DFT results

At the PBEsol, with HSE06's band energies level, SbSe2 in C2/m shows a size of the Seebeck coefficient with 10¹⁸ holes per cm³, by that model of 400 μV/K and a holes' density-of-states mass on HSE06's bands of 0.65 mₑ.
At the PBEsol, with HSE06's band energies level, RhSbSe in P213 shows a size of the Seebeck coefficient with 10¹⁸ holes per cm³, by that model of 460 μV/K and a holes' density-of-states mass on HSE06's bands of 1.24 mₑ.
At the PBEsol, with HSE06's band energies level, AgMg2InS4 in Cm shows a size of the Seebeck coefficient with 10¹⁸ holes per cm³, by that model of 600 μV/K and a holes' density-of-states mass on HSE06's bands of 2.90 mₑ.